{"compound": "ordered BeZn2STe1.5Se0.5", "space_group": "C2, No. 5", "method": "vdW-DF3-opt1", "hole conductivity effective mass (directional harmonic mean) [m₀]": 0.275}
{"compound": "ordered Ta0.2Nb0.8N", "space_group": "Amm2, No. 38", "method": "r2SCAN", "V/N [Å³ per atom]": 10.8}
{"compound": "SnGe", "space_group": "F-43m", "method": "LDA+SOC", "electronic density of states near the Fermi level (within about 0.2 eV) [states/eV per atom]": 0.061}
{"compound": "BaCuSn2", "space_group": "R-3m, No. 166", "method": "LDA", "ΔEf [eV atom⁻¹]": -0.44}
{"compound": "TaRh2", "space_group": "Cmcm, No. 63", "system": "on the lattice of TaPt2", "method": "r2SCAN", "average nearest-neighbor distance [Å]": 2.630, "Rh-site bond length averaged over the 12 nearest neighbours [Å]": 2.833}
{"compound": "CaPtBr6", "space_group": "R-3, No. 148", "method": "PET-OMat-S (machine-learned potential)", "lowest ω_opt(Γ) (< 0 if imaginary) [cm^-1]": 57.11}
{"compound": "Hf3GeO8", "space_group": "Immm, No. 71", "method": "r2SCAN", "remark": "doubtful: two programs disagree under PBEsol", "low-frequency dielectric constant": 26.0}
{"compound": "Sr2CuPdAl6", "space_group": "Amm2, No. 38", "method": "PET-MAD-S 1.6 (machine-learned potential)", "compression modulus [GPa]": 66}
{"compound": "ZrScAg2Ga2", "space_group": "C2/m, No. 12", "method": "LDA", "remark": "doubtful: it includes the strain energy of another functional's geometry", "mixing enthalpy with respect to P63/mmc ScAgGa and P63/mmc ZrAgGa [meV per atom]": 2.299}
{"compound": "ordered In0.4Ga0.4Al0.2P", "space_group": "Imm2, No. 44", "method": "r2SCANh", "calculated bandgap [eV]": 2.33}
{"compound": "YZn2", "space_group": "Imma, No. 74", "method": "HSE06", "compression modulus [GPa]": 67}
{"compound": "Cd3S2Te", "space_group": "P63mc, No. 186", "method": "PBEsol", "remark": "without LO-TO splitting", "highest Γ-point phonon frequency [cm^-1]": 287}